With r2SCAN+rVV10, we obtain for TeS$_2$ (C2, monoclinic) a specific heat capacity at constant volume c$_V$ (T = 298 K) of 0.359 kJ/(kg K).
With r2SCAN+rVV10, we obtain for MnGa$_2$TeSe$_3$ (P1, triclinic) a specific heat capacity at constant volume c$_V$ (T = 298 K) of 0.296 kJ/(kg K).
With DFT-r2SCAN, we obtain for SrMg$_2$WN$_4$ (Pmn2$_1$, orthorhombic) a specific heat capacity at constant volume c$_V$ (T = 298 K) of 0.394 kJ/(kg K).
With DFT-r2SCAN, we obtain for Na2TiF6 (P321) a specific heat capacity at constant volume c$_V$ (T = 298 K) of 0.906 kJ/(kg K).
Calculations on SrCuScSe3 (Cmcm) with DFT-r2SCAN yield a specific heat capacity at constant volume c$_V$ (T = 298 K) of 0.331 kJ/(kg K).
With r2SCAN+rVV10, we obtain for Cs2ZnBr4 (Pnma) a specific heat capacity at constant volume c$_V$ (T = 298 K) of 0.262 kJ/(kg K).
Calculations on SnCl$_2$·2H$_2$O (P2$_1$/c, monoclinic) with r2SCAN+rVV10 yield a specific heat capacity at constant volume c$_V$ (T = 298 K) of 0.602 kJ/(kg K).
With DFT-r2SCAN, we obtain for Ba$_4$AgCuO$_6$ (Cmcm, orthorhombic) a specific heat capacity at constant volume c$_V$ (T = 298 K) of 0.321 kJ/(kg K).
Calculations on Nd2CoPtO6 (P21/c) with r2SCAN+U yield a specific heat capacity at constant volume c$_V$ (T = 298 K) of 0.313 kJ/(kg K).
With DFT-r2SCAN, we obtain for LiGeTaO$_5$ (P2$_1$/c, monoclinic) a specific heat capacity at constant volume c$_V$ (T = 298 K) of 0.428 kJ/(kg K).
With r2SCAN+rVV10, we obtain for CsLuS$_2$ (R-3m, rhombohedral) a specific heat capacity at constant volume c$_V$ (T = 298 K) of 0.253 kJ/(kg K).
With DFT-r2SCAN, we obtain for LaScGe$_2$O$_7$ (C2, monoclinic) a specific heat capacity at constant volume c$_V$ (T = 298 K) of 0.465 kJ/(kg K).